Simulation summary

Ti3Ag2NiGaAl2 [Amm2] was studied in PBEsol, where its density of states within about 0.2 eV of the Fermi energy equals 0.765 states/eV per atom, its GH equals 53.90 GPa, its aggregate Young's modulus Y (VRH) equals 142.3 GPa, its Poisson's ratio from the Hill-averaged bulk and shear moduli equals 0.320, its speed of sound (longitudinal, polycrystalline) equals 5.581 km/s and its transverse sound velocity vt of the polycrystalline aggregate equals 2.871 km/s. CsKLiBi [R3m] was studied in PBEsol (remark: doubtful: two programs disagree under PBEsol), where its V/N equals 42 Å³ per atom. Within r2SCAN, InGaAl2N4 [Amm2] is found to have an incompressibility of 186 GPa. Within PBEsol, Li3Hg2In3Te8 [P-4] is found to have a computed bandgap energy of 0.8 eV. Ti4O [Pm-3m] was studied in r2SCAN, where its density of states within about 0.4 eV of the Fermi energy equals 0.777 states/eV per atom. rhombohedral WS2 (-0.8% [1-100] uniaxial strain) was studied in GFN1-xTB (tight binding) (remark: doubtful: it relaxed to a cell whose proportions differ from the given one's by over 8%), where its lowest optical phonon frequency at Γ (imaginary shown as negative) equals 309.7 cm⁻¹. Within HSE06, W4SeTe7 [Cm] is found to have a computed smallest direct gap of 1.271 eV. Zr3PdAu5Al3 [Imm2] was studied in AM05 (remark: doubtful: it includes the strain energy of another functional's geometry), where its formation enthalpy equals -0.6 eV atom⁻¹.